DFT results

Zn3MnVN4 [P-4]
functional: r2SCAN
formation energy: -0.43 eV per atom

Ta13Ir12Cu2 [I4/mmm]
functional: r2SCAN
formation energy: -0.56 eV per atom